Computed values

1. rhombohedral Fe6LiGe5 [R-3m], (0001) surface plane: RPBE adsorption energy of H by RPBE -0.71 eV, adsorption energy of OH by RPBE -0.24 eV, adsorption energy of H less that of OH by RPBE -0.47 eV
2. MnRh4In3 [P4/mmm], (100) surface: RPBE adsorption energy of H by RPBE -0.54 eV, adsorption energy of OH by RPBE -0.04 eV, adsorption energy of H less that of OH by RPBE -0.50 eV
3. tetragonal Pd2Er5Te [I4/mcm], (001) surface plane: RPBE adsorption energy of H by RPBE -0.62 eV
4. wolframite-type WMnO4, (010) surface plane: RPBE adsorption energy of H by RPBE 0.87 eV
5. fcc Zr, (111) surface plane, slab: large: RPBE adsorption energy of H by RPBE -0.97 eV, adsorption energy of OH by RPBE -2.20 eV, adsorption energy of H less that of OH by RPBE 1.23 eV
6. Fe5Si2B [I4/mcm], (101) surface, slab: large: RPBE adsorption energy of H by RPBE -0.519 eV
7. hexagonal Zr3Sc [P63/mmc]: RPBE adsorption energy of H by RPBE -0.976 eV
8. Co5Ir2 [C2/m], (31-1) surface, slab: large: RPBE adsorption energy of H by RPBE -0.489 eV